DFT results

With r2SCAN, we obtain for the (101) SrNi2Ga2 surface (I4/mmm) (11.5 Å thick film) a DOS within ~0.2 eV of EF of 0.536 states/eV per atom. With LDA, we obtain for ZrCo2P2 (I4/mmm) a DOS within ~0.2 eV of EF of 0.665 states/eV per atom, a spin polarisation near the Fermi level of -0.51 % and a max. atomic spin moment ms of 0.360 μ_B. Calculations on a film, in (010) orientation, of La6Ag5Al (roughly 8 Å in thickness, a {110} face of the cubic parent, outermost silver substituted with magnesium) with HSE12s (remark: doubtful) yield a DOS within ~0.2 eV of EF of 1.006 states/eV per atom. Calculations on a (001) film of Fe4Zn3 (about 10 Å thick ({100} on the underlying cubic axes), with In for the outermost Zn) with SCAN+rVV10 yield a DOS within ~0.2 eV of EF of 0.682 states/eV per atom, a spin polarisation near the Fermi level of -40.50 % and a max. atomic spin moment ms of 2.556 μ_B. With r2SCAN, we obtain for the (11-20) SrAl2 surface (P6/mmm) (9.3 Å thick film) a DOS within ~0.2 eV of EF of 0.658 states/eV per atom. Calculations on Lu2PbCl2 (R-3m) with HSE03 yield a DOS within ~0.2 eV of EF of 0.094 states/eV per atom. With rev-vdW-DF2, we obtain for the (100) ZrTi4Ir surface (C2/m) (8.1 Å thick film) a DOS within ~0.2 eV of EF of 1.394 states/eV per atom. With PBEsol, we obtain for the (110) CaAuZn3 surface (Cmcm) (20.5 Å thick film) a DOS within ~0.2 eV of EF of 0.470 states/eV per atom.